Simulation summary

With HSE06, we obtain for Ba2AuCu (space group R3m) (+2.4% uniaxial strain along [1-100]) a volume of 39.6 Å³/atom.
Calculations on Sr₃STe₂ (space group No. 139) with PET-OMat-S (machine-learned potential) (remark: without LO-TO splitting) yield a top optical phonon of 205 cm-1.
Calculations on ordered Sn₀.₃₇₅Si₀.₆₂₅ (space group No. 121) with HSE12 yield a mean electron mass of 0.26 m_e.
With HSE06+BSE, we obtain for MgSeO₄ (space group No. 82) a binding energy of the lowest direct exciton of 2.963 eV, an energy of the lowest bright exciton of 4.711 eV and a refractive index at 589 nm with excitons of 1.568.
With r2SCAN, we obtain for Si₅C (space group No. 44) (under 1.5 GPa pressure) a volume of 16.1 Å³/atom.
With HSE06, we obtain for K2LiSb (space group F-43m) a volume of 30.6 Å³/atom.
Calculations on ZrSi3C4 (space group Amm2) with PBEsol yield a bulk modulus of 188 GPa.
With MACE-MPA-0 (machine-learned potential), we obtain for SnSr₆SiO₂ (space group No. 225) an energy of formation of -1.46 eV/atom.
With PBEsol, we obtain for Cu₂BeGeSe₄ (space group No. 121) a volume of 20.0 Å³/atom.
Calculations on Sn₃TaS₅Te₃ (space group No. 6) with LDA (remark: doubtful: it includes the strain energy of another functional's geometry) yield an energy of formation of -0.45 eV/atom.
With HSE06, we obtain for SnSrP₂O₈ (space group No. 147) (remark: without LO-TO splitting) a top optical phonon of 1212 cm-1.
Calculations on GaAl₂InAs₂Sb₂ (space group No. 6) with r2SCAN yield a density of 4.804 g/cm³, a mean distance to the nearest neighbour of 2.538 Å, a lattice constant a of 6.981 Å, a lattice constant b of 4.259 Å, a lattice constant c of 7.346 Å and a β of the conventional cell of 90.06 °.
With MS-PBEl, we obtain for HgLi₂GeS₂Se₂ (space group No. 5) an energy of formation of -0.71 eV/atom.
Calculations on MgBaC₄ (space group No. 65) with LDA yield a computed band gap of 1.68 eV.
Calculations on YLi₃As₂ (space group No. 164) with PBEsol yield a shear modulus (Hill average) of 48.97 GPa, a Young's modulus (Hill average) of 114.8 GPa, an elastic constant C11 of 132.6 GPa, an elastic constant C12 of 23.96 GPa, an elastic constant C13 of 23.01 GPa and an elastic constant C33 of 120.5 GPa.
With PET-OMAD-S (machine-learned potential), we obtain for SnCaSe₂ (space group No. 123) a volume of 25.9 Å³/atom.
With OFR2, we obtain for Zn₂Cu₂CaB (space group No. 123) (at the lattice parameters of CaRu₂Zn₂B) a density of states within about 0.2 eV of the Fermi level of 0.264 states/eV per atom.
With LDA, we obtain for GaTi₆Sb (space group No. 200) a density of states within about 0.2 eV of the Fermi level of 1.440 states/eV per atom.
With SevenNet-0+D3(BJ) (machine-learned potential), we obtain for SnAg₂Se₂Te (space group No. 36) a volume of 29.1 Å³/atom.
Calculations on CdMgSi₂As₄ (space group No. 82) ([110] axis strained uniaxially by +2.4%) with PBEsol (remark: without LO-TO splitting) yield a top optical phonon of 386 cm-1.
Calculations on SnGaAlMgAs₄ (space group No. 82) (under 4 GPa pressure) with MACE-MPA-0 (machine-learned potential) yield a lowest optical phonon at the zone centre (negative if imaginary) of 64.99 cm⁻¹.
With rev-vdW-DF2, we obtain for Co₂FeScC (space group No. 123) a net moment of 0.20 μB/atom.
With r²SCAN+SOC, we obtain for Mg3Pb4S7 (space group R-3m) (+2.25% uniaxial strain along [0001], other dimensions held) a density of states within about 0.4 eV of the Fermi level of 0.048 states/eV per atom.
With r2SCAN, we obtain for VNbTaN₃ (space group No. 38) an energy of formation of -1.29 eV/atom.
Calculations on Mg₂AsH (space group No. 166) with WC yield a computed smallest direct gap of 2.071 eV.
Calculations on Ga₂Mn₂Ge (space group No. 164) with r2SCAN yield a net moment of 1.03 μB/atom.
With DD-RSH-CAM, we obtain for GaAl2PAs2 (space group I-4m2) (+3.6% biaxial strain in the (001) plane, other dimensions held) a computed band gap of 1.73 eV.
With SCAN, we obtain for PdSrSb (space group No. 187) a volume of 26.6 Å³/atom.
With HISS, we obtain for Al₂CuAgS₂Te₂ (space group No. 5) a volume of 24.2 Å³/atom.
With r2SCAN, we obtain for Al₂InP₂As (space group No. 119) a volume of 23.0 Å³/atom.
Calculations on Zn₂BeHgS₂Se₂ (space group No. 3) (+1.5% [001]/[010] shear strain) with DD-RSH-CAM yield a computed smallest direct gap of 2.485 eV.
With r2SCAN, we obtain for AlGa₃PAs₃ (space group No. 25) a computed band gap of 1.50 eV.